{"compound": "α-cristobalite SiO2(101) with 4.9 single silanols per nm²", "system": "surface O atom (bonded to H and Si, and to Ga of the adsorbate; 0.1 Å above the adsorbate-free surface's top heavy atom) beside intact adsorbed GaMe2(OiPr), coverage 0.61 per nm²", "method": "r²SCAN+rVV10", "bond distance R(O–H) [Å]": 0.97, "bond distance R(O–Si) [Å]": 1.66, "d(O–Ga_ads) [Å]": 2.14}